polar orthorhombic (Pca21) ZrO2 with Gd on 6.25% of the cation sites, Ti on 3.12% of the cation sites and compensating vacancies on 1.56% of the O sites, stress-free, one quasi-random Zr29Gd2TiO63 cell / PBEsol / εr^S (static, mean): 28.8 / static dielectric constant along the long a axis at fixed strain: 23.2 / low-frequency dielectric constant along [010], clamped cell: 29.6 / static relative permittivity εr along the polar c-axis at constant strain: 33.6
monoclinic (P21/c) Hf0.5Zr0.5O2 with Y on 18.8% of the cation sites and compensating vacancies on 4.69% of the O sites, stress-free, one quasi-random Hf13Zr13Y6O61 cell / r²SCAN / εr^S (static, mean): 18.0 / smallest principal component of the clamped static dielectric tensor: 15.9 / middle principal static relative permittivity at fixed strain: 18.5 / highest principal static k value at fixed strain: 19.5
rock-salt MgO with 2 Be for Mg in 16 formula units, one quasi-random cell, (001) film at -1% biaxial strain, space group P1, pseudocubic axes a ≤ b, single domain at 0 K and fixed strain / LDA (remark: the same calculation in r2SCAN+rVV10 missed its lab check; r2SCAN+rVV10 misses the rise in permittivity seen in real (Be,Mg)O films) / directionally averaged static relative permittivity εr: 9.87 / static relative permittivity along the film normal: 10.4 / a-axis static dielectric constant: 9.13 / εb(0): 10.1 / static dielectric constant along c: 10.4
Ge-doped tetragonal Hf0.25Zr0.75O2 (P42/nmc) with 3.12% of the cation sites substituted, 0 GPa, Zr24Hf7GeO64 quasirandom supercell, single configuration / PBEsol (remark: the same calculation in r2SCAN+rVV10 missed its lab check) / εr^S (static, mean): 47.6 / smallest principal component of the clamped static dielectric tensor: 20.2 / middle principal static relative permittivity at fixed strain: 60.8 / highest principal static k value at fixed strain: 61.7
Si:Hf0.5Zr0.5O2, tetragonal P42/nmc, 6.25% cation-site substitution with 1.56% O-site vacancies that are not charge-compensated, 0 GPa, Hf15Zr15Si2O63 quasirandom supercell, single configuration / PBEsol (remark: the same calculation in r2SCAN+rVV10 missed its lab check; the tetragonal cell is distorted, and is tetragonal only on average; the cell is held, and may deform if free) / εr^S (static, mean): 61.7 / smallest principal component of the clamped static dielectric tensor: 20.5 / middle principal static relative permittivity at fixed strain: 47.7 / highest principal static k value at fixed strain: 117.0
P42/nmc tetragonal HfO2, Co on 9.38% of cation sites, compensating O vacancies on 4.69% of O sites, 0 GPa, Hf29Co3O61 quasirandom supercell, single configuration / HSE06 (remark: the same calculation in r2SCAN+rVV10 missed its lab check; the tetragonal cell is distorted, and is tetragonal only on average) / εr^S (static, mean): 23.5 / smallest principal component of the clamped static dielectric tensor: 20.6 / middle principal static relative permittivity at fixed strain: 23.5 / highest principal static k value at fixed strain: 26.4
SrTiO3 in the perovskite structure with 1 vacant Ti site and 2 vacant O sites for every 4 formula units, lowest-energy configuration found, zero stress, space group P1, pseudocubic axes a ≤ b ≤ c, single-domain response at 0 K and constant strain / r2SCAN+rVV10 with PBEsol's Born charges and ε∞ (remark: this method missed its lab check; functionals disagree on whether it's polar; the cell is polar, so this may be a frozen ferroelectric's response; omits the quantum motion that keeps real SrTiO3 non-polar) / directionally averaged static relative permittivity εr: 37.5 / a-axis static dielectric constant: 30.9 / εb(0): 22.0 / static dielectric constant along c: 59.7
P21/c phase of HfO2, epitaxial constraint: polar phase (011), biaxial strain 0%, orientation chosen by lowest energy for this phase / r²SCAN (remark: not checked against measurements) / εr^S (static, mean): 24.1 / static permittivity normal to the film (at fixed strain, with its long axis at about 45° to the film's normal, its twofold axis in the film's plane and the normal within its acute angle): 19.1 / average high-frequency dielectric constant ε∞: 4.55 / smallest principal component of the clamped static dielectric tensor: 16.1 / middle principal static relative permittivity at fixed strain: 25.6 / highest principal static k value at fixed strain: 30.6
rutile TiO2 with 2 Al for Ti and 1 O vacancy in 8 formula units, lowest arrangement found, (101) film strained 50% of the way to the lattice of RuO2, space group P1, the ideal rutile cell's axes, single domain at 0 K and fixed strain / r2SCAN+rVV10 with PBEsol's Born charges and ε∞ (remark: this method missed its lab check; undoped rutile TiO2 comes out much too soft) / directionally averaged static relative permittivity εr: 42.3 / static relative permittivity along the film normal: 59.1 / a-axis static dielectric constant: 30.3 / εb(0): 29.5 / static dielectric constant along c: 67.1
Sr,Mo-codoped polar orthorhombic ZrO2 (Pca2₁) with 3.12% Sr and 3.12% Mo on the cation sites, 0 GPa, Zr30SrMoO64 quasirandom supercell, single configuration / HSE06 / εr^S (static, mean): 27.4 / static dielectric constant along the long a axis at fixed strain: 21.7 / low-frequency dielectric constant along [010], clamped cell: 29.8 / static relative permittivity εr along the polar c-axis at constant strain: 30.5
m-ZrO2 (space group P21/c) with uncompensated oxygen vacancies at 4.69% of oxygen sites, variable-cell relaxation to zero stress, Zr32O61 supercell / PBEsol (remark: not checked against measurements; the gap is narrow, which makes responses unsure) / εr^S (static, mean): 21.3 / average high-frequency dielectric constant ε∞: 6.48 / smallest principal component of the clamped static dielectric tensor: 17.2 / middle principal static relative permittivity at fixed strain: 22.4 / highest principal static k value at fixed strain: 24.4
perovskite SrHfO3 with 2 Ba for Sr in 8 formula units, one quasi-random cell, stress-free, space group P21/m, pseudocubic axes a ≤ b ≤ c, single domain at 0 K and fixed strain / LDA (remark: the same calculation in r2SCAN+rVV10 missed its lab check) / directionally averaged static relative permittivity εr: 31.0 / a-axis static dielectric constant: 31.8 / εb(0): 32.8 / static dielectric constant along c: 28.5
rutile TiO2 with 1 In for Ti and 1 Cl for O in 8 formula units, lowest arrangement found, stress-free, space group Cm, the ideal rutile cell's axes a ≤ b, single domain at 0 K and fixed strain / LDA (remark: the same calculation in r2SCAN+rVV10 missed its lab check; a very soft mode makes the permittivity uncertain along one axis; the cell is polar, so this may be a frozen ferroelectric's response; undoped rutile TiO2 comes out much too soft) / directionally averaged static relative permittivity εr: 92.9 / a-axis static dielectric constant: 124 / εb(0): 103 / static dielectric constant along c: 50.9
monoclinic (P21/c) HfO2 with Sn on 6.25% of the cation sites, clamped to the polar phase's (001) plane at +2% biaxial strain, in its own lowest orientation, one quasi-random Hf30Sn2O64 cell / r2SCAN+rVV10 (remark: not checked against measurements) / εr^S (static, mean): 17.3 / out-of-plane static dielectric constant at constant strain, long and twofold axes lying in the film plane: 19.8 / average high-frequency dielectric constant ε∞: 4.55 / smallest principal component of the clamped static dielectric tensor: 14.4 / middle principal static relative permittivity at fixed strain: 17.6 / highest principal static k value at fixed strain: 20.0
P42/nmc tetragonal ZrO2, Bi on 6.25% of cation sites, compensating O vacancies on 1.56% of O sites, 0 GPa, Zr30Bi2O63 quasirandom supercell, single configuration / PBEsol (remark: the same calculation in r2SCAN+rVV10 missed its lab check) / εr^S (static, mean): 51.4 / smallest principal component of the clamped static dielectric tensor: 22.4 / middle principal static relative permittivity at fixed strain: 58.2 / highest principal static k value at fixed strain: 73.7
yttrium-doped Hf0.5Zr0.5O2 in the polar Pca2_1 phase, Y on 6.25% of cation sites with compensating V_O on 1.56% of O sites, film orientation (001), -3% biaxial strain, Hf15Zr15Y2O63 simulation cell, one quasi-random structure / r²SCAN (remark: not checked against measurements) / εr^S (static, mean): 21.6 / static relative permittivity εr along the film normal at constant strain: 24.7 / average high-frequency dielectric constant ε∞: 4.82 / static dielectric constant along the long a axis at fixed strain: 18.5 / low-frequency dielectric constant along [010], clamped cell: 21.7 / static relative permittivity εr along the polar c-axis at constant strain: 24.7